We ran DFT-r2SCAN on Ru$_3$Ta$_2$Li (P4/mmm) and found that its mean Bader charge on lithium atoms is 0.83 e, its mean Bader charge on tantalum atoms is 1.31 e and its mean Bader charge on ruthenium atoms is -1.15 e.
When Y3RhPt2Sn3 (P-62m) is calculated with DFT-r2SCAN, the imaginary part of the interband dielectric function at 3 eV is 18 and the imaginary part of the interband dielectric function at 5 eV is 8.6.
We ran DFT-r2SCAN on ruthenium-99 Mössbauer spectra of Ga$_2$RuCa (Pnma) and found that its isomer shift at Ru nuclei with respect to a metallic Ru absorber is -0.35 mm/s, its Mössbauer quadrupole coupling of ruthenium is 0.50 mm/s, its principal EFG component V$_{zz}$ at the Ru site is 6.51 ×10²¹ V/m² and its Ru quadrupolar asymmetry parameter η$_Q$ is 0.82.
When BiPCl (C2/m) is calculated with r2SCAN+rVV10, the effective mass of electrons along the crystallographic b axis is 0.21 m₀, the electron effective mass along an axis tilted 3 degrees from [10$\bar{1}$] is 0.54 m₀ and the electron effective mass along an axis tilted 13 degrees from [101] is 1.1 m₀.
When Cu$_2$BiKS$_3$ (P$\bar{1}$) is calculated with DFT-r2SCAN, the mean Bader charge on potassium atoms is 0.83 e, the mean Bader charge on bismuth atoms is 1.11 e, the mean Bader charge on copper atoms is 0.46 e and the mean Bader charge on sulfur atoms is -0.96 e.
When antimony-121 Mössbauer spectra of NbHfGe$_2$Sb$_2$ (P4mm) is calculated with DFT-r2SCAN, the ⟨δ⟩ relative to InSb is 0.60 mm/s.
When CoFeSi$_2$ (P2$_1$) is calculated with DFT-r2SCAN, the bulk modulus B is 234 GPa.
When SrZn11 (I41/amd) is calculated with DFT-r2SCAN, the Drude plasma frequency is 4.18 eV, the root-mean-square Fermi velocity is 8.10 ×10⁵ m/s, the figure of merit ρ$_{0λ}$ is 24.4 ×10⁻¹⁶ Ω m², the minimum plasma frequency is 3.84 eV, the highest plasma frequency ω$_p$ in any direction is 4.33 eV and the resistivity–mean free path product along the best axis is 23.1 ×10⁻¹⁶ Ω m².
When ScFeF$_6$ (Fm$\bar{3}$m) is calculated with r2SCAN+U, the average Bader volume of Fe is 7.2 Å^3, the average Bader volume of Sc is 8.2 Å^3 and the average Bader volume of F is 16.0 Å^3.
We ran r2SCAN+rVV10 shifted to the HSE06 gap on C$_2$H$_6$N$_{10}$ (P$\bar{1}$) and found that its refractive index at 589 nm in a direction 31° from the b axis is 1.47, its n(589 nm) at 13° from c is 1.81 and its real part of the refractive index at 589 nm with the electric field 39° off the a axis is 1.83.
We ran r2SCAN+U on RaNiCm$_2$O$_5$ (Immm) and found that its mean Bader charge on radium atoms is 1.58 e, its mean Bader charge on nickel atoms is 1.25 e, its mean net Bader charge per curium atom is 2.03 e and its mean Bader charge on oxygen atoms is -1.38 e.
We ran DFT-r2SCAN on KSi (I41/acd) and found that its electron mass m* in the basal (ab) plane is 0.41 m₀ and its electron effective mass along c is 0.43 m₀.
When moskvinite-(Y) (YNa$_2$KSi$_6$O$_{15}$) is calculated with r2SCAN shifted to the HSE06 gap, the n (E ∥ a, λ = 589 nm) is 1.56, the refractive index n along [010] at λ = 589 nm is 1.55 and the refractive index along the c axis at 589 nm is 1.56.
We ran r2SCAN+rVV10 on Na4La3ScTe8 (R-3m) and found that its shortest Sc–Te distance is 3.01 Å, its shortest La–Te distance is 3.20 Å and its shortest Na–Te distance is 3.20 Å.
We ran r2SCAN+U on WTiO$_4$ (P2/m) and found that its W spin moment magnitude (with SOC) is 0.84 Bohr magnetons.
When Sn$_2$RhNiCa$_2$ (Pmc2$_1$) is calculated with DFT-r2SCAN, the position of the reflectivity dip is 560 nm and the R at the reflectance dip is 41 %.